threefold-coordinated Ga with a dangling bond, bonded to two As and one O, near the interface of Al₂O₃ on the Ga-terminated GaAs(001) surface, 0.7 Å into GaAs from interface 1 (cation-terminated top (001) face of GaAs, in contact with Al₂O₃)
functional: r2SCAN
remark: one site in one model; a metastable level in HSE06; the same calculation in HSE06 failed its lab check on Si and SiC
ε(+1/0) − E_VBM, GaAs: 0.78 eV

near-interface H_i at the GaAs(001)/pseudomorphic Al₀.₂₅Ga₀.₇₅As interface, 5.6 Å into the Al0.25Ga0.75As from interface 1, bonded to 1 As + 1 Ga at charge +1, bonded to 1 Al at charge -1
functional: HISS
remark: one site in one model; the same calculation in HSE06 missed its lab check
ε(+1/-1) − E_VBM, GaAs: 0.89 eV

Ga dangling bond (backed by three As) with added H near the interface of HfO2 on GaAs(110), depth 0.9 Å in GaAs from interface 1, upper GaAs(110)/HfO₂ interface
functional: HISS
remark: one site in one model; a lower structure may be missing; the same calculation in HSE06 missed its lab check
ε(0/-2) − E_VBM, GaAs: 1.57 eV